Compound & System & Functional & TS bond length of the new Si-O bond [Å] & Saddle-point distance R(Si···Cl) of the bond broken in the reaction [Å] \\
\hline
α-cristobalite SiO$_2$(101) with a single-silanol density of 4.9 nm⁻² & reaction O-SiCl3* + OH → O-SiCl2(OH)* + Cl (ligand's substitution by a radical; following O-H* + SiCl4 → O-SiCl3* + HCl; the grafted Si is bonded to one O of the surface), 1.63 nm² supercell & r2SCAN+rVV10 & 2.48 & 2.06 \\